Calculated properties

| formula | symmetry | theory | heat of formation [eV per atom] |
|---|---|---|---|
| Ta₂SnSe₄ | Imm2 | r2SCAN | -0.75 |
| Sc₄Rh₂CoPd | R-3m | r2SCAN | -0.82 |
| W2Re3S6Se4 | Cm | r²SCAN+D3(BJ) | -0.56 |
| Hf₂Zr₃TiFeSe₂ | Cm | r2SCAN | -0.62 |